DFT results

rhombohedral lanthanum aluminate, Pt interstitial | DFT (r2SCAN) | nearest-neighbour distance dNN of Pt (neighbour: O), charge +3 1.95 Å | nearest-neighbour distance dNN of Pt (neighbour: O), charge +2 2.00 Å | nearest-neighbour distance dNN of Pt (neighbour: O), charge 0 1.92 Å
the second intermediate in the aqueous cleavage of the Si-N bond of Si(NH2)2F-NH2 (a cluster model of silicon nitride) by water (helped by H3PO4), 3 further explicit waters, etchant at 1 mol/L, associative path; at this point: adduct | ωB97M-V/SMD//B3LYP-D4 | Si-N Wiberg bond order (bond to the leaving group) 0.88 | intrinsic atomic orbital (IAO) charge on the Si center 1.83 e | charge of the departing N atom in the intrinsic atomic orbital basis -1.03 e | Wiberg bond index (WBI) for the new Si-O bond 0.40
gas-phase dissociative electron attachment e⁻ + HNEtMe → C2H5 + NHMe⁻, parent molecule: ethylmethylamine | ωB97M-V//ωB97X-D3(BJ) (remark: not checked against measurements) | minimum energy thermochemically required for the reaction at 0 K 3.05 eV
the reaction CH2C(C)CC(CH)CH2* → CH2C(C)CC(CH)CH* + H* on Ru(10-15) | harmonic transition-state theory on optB88-vdW//rev-vdW-DF2 (remark: the same calculation in rev-vdW-DF2 missed its lab check on barriers) | 200 °C forward rate constant, log10(k/s⁻¹) 2.6 | 300 °C forward rate constant, log10(k/s⁻¹) 4.5 | 400 °C forward rate constant, log10(k/s⁻¹) 5.8 | log10 of the backward rate constant in site⁻¹ s⁻¹ at 300 °C and unit coverages 7.5
4H-silicon carbide, Sc substitutional on Si, 4H polytype, quasicubic silicon site, -1 charge state, defect density 1 × 10²⁰ cm⁻³, relaxation time approximation at 300 K without phonon-electron scattering | r2SCAN + T-matrix and Boltzmann transport (remark: this method missed its lab check on dopants that give free carriers; the defect's scattering is probably a little low) | upper cutoff frequency for 50% of the cumulative phonon thermal conductivity 2.7 THz | phonon mean free path ℓ at which the normalised accumulated κ is 50% 1400 nm
free-standing (011) slab of polar orthorhombic (Pca21) HfO2 with 4 cation layers, bulk P ∥ c, 1×2 cell, 1 × (O²⁻ addition at the +P face, O²⁻ removal at the −P face) per 74 Å² cell, ±P as cut | r2SCAN+rVV10 (remark: not checked against measurements; the film left that phase as it relaxed, and what it became depends on the search) | average bond length of 2-fold coordinated O at the positive polar surface 1.99 Å | average Bader charge on O atoms bonded to 2 cations at the positively polarized surface -1.23 e | average bond length of 3-fold coordinated O at the positive polar surface 2.11 Å | average Bader charge on O atoms bonded to 3 cations at the positively polarized surface -1.29 e
ZrCu2Cd (Fm-3m, #225), r²SCAN geometry | LAK | product of bulk resistivity and electron mean free path, ρ₀λ, for constant mean free path 16.1 ×10⁻¹⁶ Ω m²
gas-phase reaction IrH(CO)4 → Ir(CO)4 + H | a collision-limit estimate on CCSD(T)//PBE0-D3(BJ) with Lindemann falloff (remark: not checked against measurements) | upper bound on the rate constant as log10(k/s⁻¹), 300 °C, 100 Pa N2 -11.9